DFT results

Crystal  Symmetry  System  Theory  Remark  Result
Ge2Si  P3m1, #156  biaxially strained by -0.75% in the (0001) plane  DFT-r2SCAN  -  out-of-plane strain ε_⊥ for the (0001) orientation 0.246 %
CaCd2Zn2S5  R3m, #160  -  DFT-HSE06  without LO-TO splitting  highest optical phonon frequency at Γ 362 1/cm
AsP7  P1  -  r2SCAN+D3(BJ)  -  calculated density 3.034 g/cm3; avg. NN distance r_NN 2.226 Å; lattice parameter a 5.585 Å; b-axis lattice constant 5.585 Å; c 5.597 Å; average bond length from P to its 3 closest atoms 2.241 Å
Ti2ZnAl3  R-3m, #166  -  DFT-r2SCAN  doubtful: a missing or small moment may come from starting with too little spin, or none; without LO-TO splitting  highest optical phonon frequency at Γ 545 1/cm
Ta2Ti3N5  P-6m2, #187  -  DFT-HSE06  -  total magnetic moment per atom 0.30 μB/atom
BaB2HfO6  R-3, #148  -  DFT-HSE06  -  lattice parameter a 5.144 Å; c 17.18 Å; calculated density 5.486 g/cm3; avg. NN distance r_NN 1.582 Å; smallest first-neighbour distance of boron 1.369 Å; longest B bond length in the first coordination shell 1.369 Å
CaMoB4  P6/mmm, #191  -  r2SCAN-L  -  density of electronic states g(E) within roughly 0.2 eV on either side of the Fermi level 0.211 states/eV per atom
Cd6S3Se2Te  P3m1, #156  -  MACE-MPA-0 (machine-learned potential)  -  bulk modulus B 42 GPa